Computed values

Calculations on monoclinic PdSiS$_{4}$ (P2/m) with optPBE-vdW (remark: doubtful: it includes the strain energy of another functional's geometry) yield an E$_{f}$ of -0.51 eV per atom.

Calculations on tetragonal Zr$_{4}$Ti$_{4}$CdAg$_{3}$ intermetallic (I4mm) (at the lattice parameters of Zr$_{4}$Ti$_{4}$CuAg$_{3}$) with r2SCAN yield a mean density of states in a window of roughly ±0.4 eV centred on E$_{F}$ of 0.787 states/eV per atom.